First-principles data

The (100) facet of Ti$_{2}$Se (No. 12) (13.7-Å-thick slab) was studied in r2SCAN meta-GGA, where its surface energy per unit area equals 1.01 J/m2.
The (100) facet of CaTi$_{2}$WO$_{8}$ (No. 12) (7.0-Å-thick slab) was studied in optB86b-vdW (remark: doubtful: it includes the strain energy of another functional's geometry), where its surface energy per unit area equals 0.62 J/m2.
Within DFT (PBEsol), the (11-20) facet of BaSrF$_{2}$ (No. 166) (6.6-Å-thick slab) is found to have a surface energy per unit area of 0.40 J/m2.
The (11-20) facet of alpha-Zr$_{2}$N$_{2}$S (3.6-Å-thick slab) was studied in DFT (PBEsol), where its surface energy per unit area equals 1.60 J/m2.